hydroxylated α-quartz SiO2(10-10) with 7.6 vicinal silanols nm⁻², etch step (*O)2SiF2 + H2O(g) → (*O)SiF2(OH) + *OH (H2O breaking the Si-O back bond; once the site has reacted with 1 HF), 1.31 nm² slab model; RPBE//r2SCAN+rVV10 (remark: r2SCAN+rVV10 missed its lab check on barriers; a higher saddle may lie on the way); energy barrier from the adsorbed reactants to the transition state 1.37 eV; ΔE‡ measured from the separated reactants 1.04 eV; E_a,rev 1.13 eV